Q: What does r2SCAN+rVV10 give for the neutral Ni_Ca defect in NiCaSi3 in #107 (25-atom cell)?
A: The electronic DOS in a window of about ±0.4 eV centered on the Fermi energy is 0.319 states/eV per atom.

Q: What does LAK give for the neutral V_Pd defect (site 4 of 4) in Pd9ZrSb2 in #123 (24-atom cell)?
A: The electronic DOS in a window of about ±0.4 eV centered on the Fermi energy is 0.466 states/eV per atom.